DFT results

Sc$_{2}$Zn$_{2}$Al [No. 127] by SG4 (remark: doubtful: it includes the strain energy of another functional's geometry) => formation energy -0.38 eV/atom
Sr$_{2}$Ir$_{3}$AuGa$_{4}$ [No. 21], $\mathrm{Pb_{Ga}}$ (site 1 of 3), 1 in 12 by BEEF-vdW => near-Fermi-level density of states (DOS, window half-width ≈ 0.4 eV) 0.488 states/eV per atom
IrRh2Pt [P4/mmm] by PET-OMAD-S (machine-learned potential) => incompressibility 308 GPa
molybdenum mononitride (MoN) [No. 156] by SG4 => near-Fermi-level density of states (DOS, window half-width ≈ 0.4 eV) 0.562 states/eV per atom
CoPdPt$_{2}$Se$_{6}$ [No. 148] by PET-OMat-S (machine-learned potential) => cell volume per atom 20.9 Å^3/atom
CoCuP [No. 129] by HSE06 hybrid DFT => near-Fermi-level density of states (DOS, window half-width ≈ 0.4 eV) 0.289 states/eV per atom
BaSrSO [No. 119] by DFT (PBEsol) => computed band gap 1.89 eV
Y2RhPd [Fm-3m], (110) surface, 9.7 Å film by DFT-LDA (remark: doubtful: it includes the strain energy of another functional's geometry) => γ$_{surf}$ 1.31 J/m^2
Br6K2RbSb [No. 146], neutral vacant Rb site, supercell of 40 atoms by MGGAC => net μ$_{spin}$ per cell 1.008 μB, max. atomic spin moment m$_{s}$ 0.057 μB
(010) BaCaCdPAs surface [No. 36], 8.6 Å film by SCAN (remark: doubtful: it includes the strain energy of another functional's geometry) => γ$_{surf}$ 0.77 J/m^2
1T-hafnium(IV) sulfide, $\mathrm{Er_{Hf}}$, 1 in 9 by r2SCAN+D3(BJ) => computed HOMO-LUMO energy gap ΔE$_{HL}$ 0.000 eV
Nb$_{2}$Rh$_{9}$Zn [No. 123], $\mathrm{Ti_{Nb}}$, 25% Ti by HSE06 hybrid DFT => near-Fermi-level density of states (DOS, window half-width ≈ 0.4 eV) 0.522 states/eV per atom
Rh$_{3}$NiAl$_{6}$ [No. 156] by DFT-LDA => near-Fermi-level density of states (DOS, window half-width ≈ 0.4 eV) 0.467 states/eV per atom
(100) HfTi$_{2}$C surface [No. 65], 11.4 Å film by HSE06 hybrid DFT => work function φ 4.03 eV
Ba$_{4}$Ca$_{5}$ [No. 139], $\mathrm{La_{Ba}}$, 1 in 12 by r2SCAN meta-GGA => cell length a 12.23 Å, unit-cell parameter c 6.216 Å, mean dopant–neighbour distance over the 12 closest atoms 4.164 Å, atomic volume change ΔΩ/Ω$_{0}$ -2.579 %
(110) MgZr$_{2}$Rh surface [No. 99], 4.6 Å film by DFT (PBEsol) => work function φ 3.68 eV